Formula & Symmetry & Case & Theory & Remark & Result \\
\hline
alpha-Al2O3 & R-3c & vacancy of O next to a vacancy of O, charge -1, spin 1/2, about Ci symmetry & PBEsol on HSE06 geometries & - & net spin on all the Al atoms 0.73 electrons; net spin on all the O atoms 0.27 electrons \\
wurtzite AlN & P63mc & As on Al's site, charge +1, spin 1/2, about Cs symmetry & DD-PBE0 on HSE06 geometries & this charge is never the stable one & net spin on all the Al atoms 0.08 electrons; net spin on all the As atoms 0.20 electrons; net spin on all the N atoms 0.72 electrons \\